First-principles data

Cl at the Σ5 (001) twist grain boundary in fcc Rh (one solute atom per 0.72 nm²) was studied in r2SCAN (remark: this method missed its lab check), where its minimum segregation energy over all sites, relative to a substitutional site in bulk Rh (negative if bound) equals -1.54 eV.